- AuGe5Te4 (Cm): r2SCAN+rVV10 DOS at the Fermi level (SOC included) 0.23 per eV per atom
- Cu2HfZn3 (P63/mmc): DFT-r2SCAN DOS at the Fermi level (SOC included) 0.36 per eV per atom, cohesive energy including spin-orbit coupling 3.20 eV per atom
- CsNiNp2S4 (Cmcm): DFT-r2SCAN DOS at the Fermi level (SOC included) 0.36 per eV per atom
- Hf3Ti2Ge3 (P63/mcm): DFT-r2SCAN DOS at the Fermi level (SOC included) 0.44 per eV per atom
- Hf3TaAl8 (R3m): DFT-r2SCAN DOS at the Fermi level (SOC included) 0.43 per eV per atom, cohesive energy including spin-orbit coupling 4.97 eV per atom
- AuBiPd5 (P4/mmm): DFT-r2SCAN DOS at the Fermi level (SOC included) 0.60 per eV per atom
- AuGe2Ni (P-3m1): DFT-r2SCAN DOS at the Fermi level (SOC included) 0.41 per eV per atom
- CuAu4Ge (C2/m): DFT-r2SCAN DOS at the Fermi level (SOC included) 0.30 per eV per atom
- As2GeTe3Y6 (C2/m): r2SCAN+rVV10 DOS at the Fermi level (SOC included) 0.32 per eV per atom
- As3C3Hf4Mo2 (C2/c): DFT-r2SCAN DOS at the Fermi level (SOC included) 0.27 per eV per atom
- Pt3Sc2Zr (Cmmm): DFT-r2SCAN DOS at the Fermi level (SOC included) 0.68 per eV per atom, cohesive energy including spin-orbit coupling 6.01 eV per atom
- Si2Ta2W (P4/mbm): DFT-r2SCAN DOS at the Fermi level (SOC included) 0.48 per eV per atom, cohesive energy including spin-orbit coupling 6.83 eV per atom
- IrNi2Zn (Cm): DFT-r2SCAN DOS at the Fermi level (SOC included) 0.75 per eV per atom, cohesive energy including spin-orbit coupling 4.36 eV per atom
- AlAuTb (Pnma): DFT-r2SCAN DOS at the Fermi level (SOC included) 0.53 per eV per atom
- BiNd2 (I4/mmm): r2SCAN+rVV10 (remark: 4f levels left out) DOS at the Fermi level (SOC included) 0.80 per eV per atom
- Cu2Pt5Zr (I4/mmm): DFT-r2SCAN DOS at the Fermi level (SOC included) 0.40 per eV per atom, cohesive energy including spin-orbit coupling 5.50 eV per atom
- NiPt2Sc3Sn3 (P-62m): DFT-r2SCAN DOS at the Fermi level (SOC included) 0.23 per eV per atom
- Au6GaZn8 (R-3): DFT-r2SCAN DOS at the Fermi level (SOC included) 0.26 per eV per atom
- B2Ba3PtRh6 (R-3m): DFT-r2SCAN DOS at the Fermi level (SOC included) 0.47 per eV per atom
- Ir5La12Ni2 (C2/m): DFT-r2SCAN DOS at the Fermi level (SOC included) 0.79 per eV per atom, cohesive energy including spin-orbit coupling 5.14 eV per atom
- CuAuZn6 (P-1): DFT-r2SCAN DOS at the Fermi level (SOC included) 0.23 per eV per atom
- BaIn2PdSn (I4mm): DFT-r2SCAN DOS at the Fermi level (SOC included) 0.41 per eV per atom
- La2SnN (Cccm): r2SCAN+rVV10 DOS at the Fermi level (SOC included) 0.38 per eV per atom
- Au2In2La (P4/nmm): DFT-r2SCAN DOS at the Fermi level (SOC included) 0.54 per eV per atom
- AsBi2Pd8 (P4/mmm): DFT-r2SCAN DOS at the Fermi level (SOC included) 0.56 per eV per atom
- As2BiSn (R3m): r2SCAN+rVV10 DOS at the Fermi level (SOC included) 0.43 per eV per atom
- Ni3Te2 (R32): DFT-r2SCAN DOS at the Fermi level (SOC included) 0.39 per eV per atom
- CoSn6Sb (C2/m): DFT-r2SCAN DOS at the Fermi level (SOC included) 0.35 per eV per atom
- Pd2Pt6V (C2/m): DFT-r2SCAN DOS at the Fermi level (SOC included) 1.01 per eV per atom
- Ag3AuSr6 (P21/m): DFT-r2SCAN DOS at the Fermi level (SOC included) 0.74 per eV per atom
- Ba3IrZn (P21/m): r2SCAN+rVV10 DOS at the Fermi level (SOC included) 0.72 per eV per atom
- B4ScTa (Immm): DFT-r2SCAN DOS at the Fermi level (SOC included) 0.11 per eV per atom, cohesive energy including spin-orbit coupling 6.99 eV per atom